Compound	Symmetry	System	Functional	Remark	Result
(110)-oriented triclinic Ag13In2 surface	P-1	7.8 Å slab	hybrid DFT (HSE06)	-	calculated energy band gap 0.00 eV
rhombohedral PdPbF6	R-3m	Cr dopant on a Pd site, 1-in-4 replacement	hybrid DFT (HSE06)	doubtful	calculated largest gap near EF 2.963 eV
Ba3Ti2MnO9	P-3m1	neutral Ba vacancy (site 1 of 2), 45-atom cell	DFT (PBEsol)	doubtful	total spin moment per cell 7 μB
rhombohedral Sn3Se4	R-3m	neutral O in an interstitial position, 28-atom host supercell	hybrid DFT (HSE06)	-	mean density of states in a window of roughly ±0.4 eV centred on EF 0.296 states/eV per atom
(110)-oriented orthorhombic La2Ni3 surface	Cmce	6.6 Å slab	DFT (PBEsol)	-	average nearest-neighbor distance 2.455 angstrom; film thickness measured between the outermost atomic centers 5.601 angstrom; minimum interatomic distance 2.293 angstrom
(100)-oriented orthorhombic YPd2Si surface	Pnma	3.6 Å slab	DFT (r2SCAN)	-	mean density of states in a window of roughly ±0.2 eV centred on EF 0.659 states/eV per atom
(100)-oriented tetragonal LaPt3Sb surface	I4mm	8.3 Å slab	r2SCAN+D3(BJ)	-	surface energy 1.35 J/m2
Zn3CdHg6S2Te8	Cm	-	PET-OMat-S (machine-learned potential)	-	heat of formation -0.28 eV atom⁻¹
tetragonal MgHfZrZn	P4mm	-	PET-OMat-S (machine-learned potential)	-	atomic volume 20.5 A^3/atom
Ru3Ir	Pmmn	(100) surface, 6.4 Å film	DFT (r2SCAN)	doubtful	mean density of states in a window of roughly ±0.2 eV centred on EF 1.268 states/eV per atom
trigonal TaNb2VN4	P3m1	-	MACE-MPA-0 (machine-learned potential)	-	lowest q = 0 optical phonon frequency ν_opt (minus sign if imaginary) 83.90 1/cm
(001)-oriented tetragonal Sc4AsSe4 surface	I4/m	8.1 Å slab	DFT (PBEsol)	-	surface energy 0.46 J/m2